2H-AlN, Ga(Al)–Ge(Al) center, spin-1/2 center with charge 0, near-Cs symmetry by HSE06 hybrid DFT (remark: this charge is never the stable one) → total aluminum spin population 0.18 electrons, total gallium spin population 0.00 electrons, total germanium spin population 0.28 electrons, total nitrogen spin population 0.54 electrons